BaLaMgRuO6 [R3], (2-1-13) surface
functional: r2SCAN meta-GGA
remark: may be polar
surface energy: 1.43 J/m2

Hg2Y4CaTe2 [Cmce, no. 64], (100)-oriented surface
functional: r²SCAN+rVV10
surface energy: 0.65 J/m2

Ho2Ni2Cd3 [Cmmm], (131) surface, no spin
functional: r2SCAN meta-GGA
surface energy: 1.04 J/m2

ullmannite-type IrSbS, (201)-oriented surface
functional: r²SCAN+rVV10
surface energy: 1.79 J/m2

TaTiLuO6 [P21/c, no. 14], (031)-oriented surface
functional: r2SCAN meta-GGA
surface energy: 1.33 J/m2

Sc5TeSe5 [C2/m, no. 12], (101)-oriented surface
functional: r2SCAN meta-GGA
surface energy: 0.46 J/m2

Ga8CuSc2 [P4/mmm, no. 123], (112)-oriented surface
functional: r2SCAN meta-GGA
surface energy: 0.87 J/m2

Ag2PbCdTe3S [Cm], (001) surface
functional: r²SCAN+rVV10
surface energy: 0.34 J/m2